Computed values

formula & symmetry & case & method & remark & result \\
\hline
tetragonal AuMoZr$_2$ & P4/mmm & - & GGA-PBEsol & - & DOS within ~0.2 eV of E$_F$ 0.788 states/eV per atom; average electron speed at the Fermi level 3.974 10⁵ m/s; G$_{Hill}$ 40.20 GPa; aggregate Young's modulus Y (VRH) 111.0 GPa; second-order elastic constant C$_{11}$ 231.6 GPa; second-order elastic constant C$_{12}$ 131.4 GPa \\
tetragonal AgCa$_2$In & P4/mmm & - & DFT-LDA & - & DOS within ~0.2 eV of E$_F$ 0.632 states/eV per atom \\
rhombohedral Au$_3$In$_2$Sc$_2$ & R$\bar{3}$m & constrained to the Sc$_2$Rh$_3$In$_2$ lattice & r2SCAN+SOC & - & DOS within ~0.2 eV of E$_F$ 0.531 states/eV per atom \\
tetragonal Nb$_4$Ta$_3$ & I4/mmm & (001) in-plane biaxial strain of -0.8% & WC & - & DOS within ~0.2 eV of E$_F$ 1.501 states/eV per atom \\
ScZr4Cu & P4/mmm & - & HSE & - & DOS within ~0.2 eV of E$_F$ 0.955 states/eV per atom \\
trigonal CNP$_2$V$_4$ & P$\bar{3}$m1 & - & GGA-PBEsol & - & DOS within ~0.2 eV of E$_F$ 0.572 states/eV per atom; G$_{Hill}$ 143.8 GPa; aggregate Young's modulus Y (VRH) 361.0 GPa; second-order elastic constant C$_{11}$ 389.8 GPa; second-order elastic constant C$_{12}$ 133.2 GPa; second-order elastic constant C$_{13}$ 195.1 GPa \\
ReFe2In & Fm-3m & on the lattice of MnFe2In & WC & - & DOS within ~0.2 eV of E$_F$ 1.010 states/eV per atom; average electron speed at the Fermi level 2.122 10⁵ m/s; spin polarisation of the electronic states near the Fermi level 56.79 %; highest spin magnetic moment among all atomic sites 0.956 μB \\
monoclinic PdSn$_3$Y$_2$ & Cm & constrained to the Ca$_2$PdSn$_3$ lattice & AM05 & doubtful: a control may not isolate what it is meant to, or may not be quite as described & DOS within ~0.2 eV of E$_F$ 0.500 states/eV per atom \\
cubic LaNi$_4$Sr & F$\bar{4}$3m & - & DFT-LDA & - & DOS within ~0.2 eV of E$_F$ 0.696 states/eV per atom \\
hexagonal LaPt$_2$Zn$_3$ & P6/mmm & constrained to the SrPt$_2$Zn$_3$ lattice & r²SCAN & - & DOS within ~0.2 eV of E$_F$ 0.440 states/eV per atom; direction-averaged Drude plasma frequency 5.619 eV; basal-plane Drude plasma energy ħω_p 3.887 eV; Drude plasma energy ħω_p along the c axis 8.031 eV; ρ$_{0λ}$ averaged over transport directions 13.04 10⁻¹⁶ Ω m²; ρλ perpendicular to the c-axis 23.27 10⁻¹⁶ Ω m² \\
rhombohedral In$_2$Te & R$\bar{3}$m & - & r2SCAN+SOC & - & DOS within ~0.2 eV of E$_F$ 0.327 states/eV per atom \\
trigonal NTi$_2$ & P$\bar{3}$m1 & - & r²SCAN & - & DOS within ~0.2 eV of E$_F$ 0.956 states/eV per atom; average electron speed at the Fermi level 2.319 10⁵ m/s \\